Computed values

When Mg3Pd4Zn2 [P-3m1] is calculated with r²SCAN, the volume is 15.2 Å³/atom.
When WC-type ZrS [P-6m2] ((10-10)-plane biaxial strain: +2%, cell clamped out of plane) is calculated with r²SCAN (remark: without LO-TO splitting), the highest zone-center phonon frequency is 303 cm-1.
When Os2O5 [C2/m] is calculated with GGA-PBEsol, the mean distance from the Os site to its 6 nearest neighbours is 1.940 Å.
When Pt3Cu [Cmmm] is calculated with MACE-MPA-0 (machine-learned potential), the formation energy is -0.12 eV/atom.
We ran r²SCAN on TaAsSe [Pbcm] and found that its lowest optical phonon at the zone centre (negative if imaginary) is 75.58 cm⁻¹.
We ran HSE on TaIrGa5 [P4/mmm] and found that its bulk modulus is 142 GPa.
We ran GGA-PBEsol on WMo2Ni [I4/mmm] and found that its formation energy is 0.20 eV/atom.
When CsHO [Cmc2_1] (under biaxial strain of -1.5% in the (001) plane) is calculated with r²SCAN, the lattice constant a is 4.268 Å, the lattice constant b is 11.24 Å, the lattice constant c is 4.573 Å, the density is 4.538 g/cm³, the mean distance to the nearest neighbour is 1.627 Å and the shortest distance from H to its first shell of neighbours is 0.971 Å.
We ran GGA-PBEsol on BaCaBiBr [R-3m] and found that its hole mass (harmonic mean over directions) is 1.362 m_e, its shear modulus (Hill average) is 12.86 GPa, its Young's modulus (Hill average) is 33.59 GPa, its elastic constant C11 is 45.29 GPa, its elastic constant C12 is 24.84 GPa and its elastic constant C13 is 20.87 GPa.
We ran HSE on ordered CaGeP0.5As1.5 [C2] and found that its volume is 25.1 Å³/atom.
We ran HSE on C15 NbCo2 [Fd-3m] (under biaxial strain of +1% in the (001) plane) and found that its calculated band gap is 0.00 eV. As measured, unstrained NbCo2 (MgCu2 type, Fd-3m) has a band gap of 0 eV (a metal, no gap).
When NaTl2NbSe4 [I-42m] is calculated with vdW-DF-cx (remark: doubtful), the mean electron effective mass is 0.91 m_e.